r2SCAN+U gives MoInZnO4 (space group Imma) (at 300 K) a frequency below which heat is carried in 100 nm grains (50%) of 83 cm-1 and a frequency below which heat is carried in 100 nm grains (90%) of 186 cm-1.

r2SCAN predicts that SrAlGeH (space group P3m1) (at 600 K) has a frequency below which heat is carried in 100 nm grains (50%) of 79 cm-1 and a frequency below which heat is carried in 100 nm grains (90%) of 142 cm-1.